Computed values

Formula & Symmetry & Method & Formation energy per atom [eV/atom] & experiment \\
\hline
CuC6O6S2F4·6H2O & P-1 & r²SCAN+rVV10 & -1.00 & - \\
orthorhombic La$_3$AlGe$_3$ & No. 44 & r²SCAN & -0.85 & - \\
hexagonal WGaAl$_4$ & No. 182 & r²SCAN & -0.13 & - \\
Li2CaMoCl8 & P-1 & r²SCAN+U+rVV10 & -1.79 & - \\
cubic K$_2$HfF$_6$ & No. 225 & r²SCAN & -3.62 & - \\
tetragonal Mg$_5$Ag$_4$ & No. 139 & r²SCAN & -0.15 & - \\
orthorhombic CaYCu$_2$ & No. 38 & r²SCAN & -0.14 & - \\
SrCa3Pt & Cm & r²SCAN & -0.48 & - \\
Sr2PtCu3 & Pmm2 & r²SCAN & -0.30 & - \\
monoclinic Mn(HF$_2$)F$_3$ & No. 15 & r²SCAN+U+rVV10 & -2.16 & - \\
rhombohedral MgSeO$_3$·6H$_2$O & No. 146 & r²SCAN+rVV10 & -1.25 & formation enthalpy -2704.4 kJ/mol for MgSeO3(H2O)6 (298 K) \\
K3NpSb2Se6 & C2/m & r²SCAN+rVV10 & -1.13 & - \\